Simulation summary

Compound, Functional, Remark, Base-10 logarithm of the high-pressure limiting rate constant (in s⁻¹) at 200 °C, Base-10 logarithm of the high-pressure limiting rate constant (in s⁻¹) at 300 °C, Base-10 logarithm of the high-pressure limiting rate constant (in s⁻¹) at 400 °C
gas-phase reaction P(NMe2)3 → PH(NMe2)2 + MeN=CH2, transition-state theory on ωB97M(2)//PBE0-D3(BJ), not checked against measurements, -16.7, -11.4, -7.6
gas-phase reaction TaCl4(NHEt) → TaCl4(NH2) + C2H4, transition-state theory on r2SCAN-D4//PBE0-D3(BJ), not checked against measurements, -16.1, -10.8, -7.1
the gas-phase reaction Si(NMe2)3(OEt) → SiH(NMe2)3 + MeCHO, transition-state theory on ωB97M-V//PBE0-D3(BJ), not checked against measurements, -20.5, -14.6, -10.5
gas-phase reaction AlH2Cl → AlH + HCl, transition-state theory on ωB97M(2)//PBE0-D3(BJ), not checked against measurements, -20.3, -14.3, -10.1
the gas-phase reaction Lu(OMe)3 → LuH(OMe)2 + HCHO, transition-state theory on ωB97M-V//PBE0-D3(BJ), not checked against measurements; the saddle lies below the separated products, -9.7, -4.8, -1.4
gas-phase reaction ZnH(NHtBu) → ZnH(NH2) + Me2C=CH2, transition-state theory on ωB97M-V//PBE0-D3(BJ), not checked against measurements, -17.2, -11.8, -8.1
the gas-phase reaction AsH2(OtBu) → AsH + tBuOH, transition-state theory on ωB97M-V//PBE0-D3(BJ), not checked against measurements; the products need a change of spin, -9.6, -5.6, -2.7
gas-phase reaction GaMe2(vinyl) → GaHMe2 + C2H2, transition-state theory on CCSD(T)//PBE0-D3(BJ), not checked against measurements, -11.2, -6.9, -3.9
gas-phase reaction PH2(NiPr2) → PH + HNiPr2, transition-state theory on CCSD(T)//PBE0-D3(BJ), not checked against measurements; the products need a change of spin, -10.3, -6.1, -3.2
the gas-phase reaction Ga(OtBu)3 → Ga(OH)(OtBu)2 + Me2C=CH2, transition-state theory on ωB97M-V//PBE0-D3(BJ), not checked against measurements, -12.7, -7.9, -4.5
gas-phase reaction InMe2(NEt2) → InHMe2 + EtN=CHMe, transition-state theory on ωB97M-V//PBE0-D3(BJ), not checked against measurements, -1.0, 1.6, 3.4
gas-phase reaction SnCl3(NiPr2) → SnHCl3 + iPrN=CMe2, transition-state theory on CCSD(T)//PBE0-D3(BJ), not checked against measurements, -10.9, -6.7, -3.7
gas-phase reaction Ga(NHMe)3 → GaH(NHMe)2 + HN=CH2, transition-state theory on CCSD(T)//PBE0-D3(BJ), not checked against measurements, -9.8, -5.8, -3.0
gas-phase reaction Mg(nPr)2 → MgH(nPr) + propene, transition-state theory on CCSD(T)//PBE0-D3(BJ), not checked against measurements, -1.7, 1.0, 2.8
gas-phase reaction SbH2(OEt) → SbH + EtOH, transition-state theory on CCSD(T)//PBE0-D3(BJ), not checked against measurements; the products need a change of spin, -7.8, -4.0, -1.4
gas-phase reaction Al(NEtMe)3 → Al(NHMe)(NEtMe)2 + C2H4, transition-state theory on ωB97M(2)//PBE0-D3(BJ), not checked against measurements, -18.2, -12.7, -8.8
gas-phase reaction Hf(NEt2)4 → Hf(NHEt)(NEt2)3 + C2H4, transition-state theory on ωB97M-V//PBE0-D3(BJ), not checked against measurements, -16.8, -11.6, -7.9
the gas-phase reaction SnH3(OMe) → SnH2 + MeOH, transition-state theory on ωB97M-V//PBE0-D3(BJ), not checked against measurements, -8.8, -4.9, -2.1
gas-phase reaction AlH3 → AlH + H2, transition-state theory on ωB97M(2)//PBE0-D3(BJ), not checked against measurements, -17.3, -11.7, -7.9
the gas-phase reaction HfCl3(NHMe) → HfHCl3 + HN=CH2, transition-state theory on CCSD(T)//PBE0-D3(BJ), not checked against measurements; the saddle lies below the separated products, -8.4, -4.6, -2.0
the gas-phase reaction Cu(NEt2) → CuH + EtN=CHMe, transition-state theory on CCSD(T)//PBE0-D3(BJ), not checked against measurements, -1.2, 1.4, 3.2
gas-phase reaction SiH2(NEt2)2 → Si(NEt2)2 + H2, transition-state theory on ωB97M-V//PBE0-D3(BJ), not checked against measurements, -19.9, -14.1, -10.0
gas-phase reaction V(OEt)4 → VH(OEt)3 + MeCHO, transition-state theory on PBE0-D3(BJ), not checked against measurements, -9.6, -5.6, -2.7
the gas-phase reaction GeMe3(StBu) → GeMe3(SH) + Me2C=CH2, transition-state theory on PBE0-D3(BJ), not checked against measurements, -10.7, -6.3, -3.3